First-principles data

- a bilayer of α-In2Se3 (fourfold side up) on α-In2Se3 (fourfold side down) in AbBcA AcBbA stacking, under a vertical pressure of 0.5 GPa, sites lettered from the bottom, anions in capitals: rev-vdW-DF2 (remark: not checked against measurements; a layer's own planes slip at some shifts, so it may keep its form only by symmetry; sensitive to the choice of valence shells) energy (enthalpy) relative to AbBcA BaCcB stacking 147.45 meV per unit cell, d$_{int}$ (distance between the layers' facing atomic planes) 3.663 Å